First-principles data

Calculations on the (110) surface of CsAuTe2Se (C2/c) (11.6 Å film) with TPSS yield an ionization energy of 3.9 eV.